DFT results

We ran B3LYP on Co_{Mg}⁰ in MgCoO2 (Pmn2_1, No. 31) (calculated in a cell of 32 atoms) (remark: not the ground state) and found that its calculated width of the largest electronic gap close to EF is 3.070 eV, its calculated highest occupied to lowest unoccupied eigenvalue gap is 3.070 eV, its net spin magnetisation per cell is 27 μ_B and its largest local magnetic moment (spin contribution) is 2.489 μ_B.

When B_{Si} in low quartz (silicon(IV) oxide) (on 1 of 9 sublattice sites) is calculated with DFT (PBEsol), the lattice parameter a is 4.909 Å, the cell length c is 5.359 Å, the mean distance between the dopant and its 4 nearest neighbours is 1.466 Å and the lattice volume change on a per-atom basis is -3.715 %.

When a HfTiGe2(010) slab (Amm2, No. 38) (7.6 Å slab) is calculated with DFT (LDA) (remark: doubtful: it includes the strain energy of another functional's geometry), the E_surf is 2.0 J/m^2.

We ran DFT (r2SCAN) on In4PN3 (P-43m, No. 215) and found that its lattice parameter a is 5.229 Å.

We ran r²SCAN+rVV10 on a PtPdGeSi(100) slab (Pmn2_1, No. 31) (5.4 Å slab) (remark: doubtful: it includes the strain energy of another functional's geometry) and found that its E_surf is 1.6 J/m^2.

When Cd2TeS (P-4m2, No. 115) is calculated with DFT (PBE), the bulk modulus is 43 GPa.

When Ge_{Sb} (site 2 of 3) in a sheet of BiSb3Se2Te4 (on 1 of 6 sublattice sites) is calculated with DFT (PBE), the E_vac − EF is 5.1 eV.

We ran DFT (PBEsol) on CoNiSi4 (R-3m, No. 166) and found that its D(E) averaged from about 0.2 eV below to about 0.2 eV above EF is 0.176 states/eV per atom.

We ran WC on V_{Al}⁰ in InAlPSb (R3m, No. 160) (28 atoms per supercell, pure elements as reference) (remark: doubtful: it includes the strain energy of another functional's geometry) and found that its E_form is 2.7 eV.

When an InAlN2(010) slab (Pna2_1, No. 33) (16.6 Å slab) is calculated with PBE+D3, the IP is 5.6 eV.

We ran HSE06@PBE on a MgHg2S3(11-20) slab (P3m1, No. 156) (4.1 Å slab) and found that its electron affinity (EA) is 3.8 eV.

When a K2Au2GeSe4(001) slab (Fddd, No. 70) (11.8 Å slab) is calculated with HSE06@PBE, the electron affinity (EA) is 3.2 eV.

When a D022 Pd3In(100) slab (6.1 Å slab) is calculated with DFT (PBE), the D(E) averaged from about 0.2 eV below to about 0.2 eV above EF is 0.737 states/eV per atom.

When V_{Zn}⁰ (site 2 of 3) in Zn3InGaO6 (R3m, No. 160) (calculated in a cell of 33 atoms) is calculated with DFT (PBEsol) (remark: doubtful: the moment doesn't fit the electron count, so bands are partly filled on this k-mesh), the net spin magnetisation per cell is 1.84 μ_B and the largest local magnetic moment (spin contribution) is 0.288 μ_B.

When HfZrN2 (P4/mmm, No. 123) is calculated with DFT (PBEsol), the Debye temperature from elastic constants is 576.0 K.

We ran DFT (LDA) on PbSnSeTe (R3m, No. 160) and found that its mean atomic volume is 29 Å^3/atom.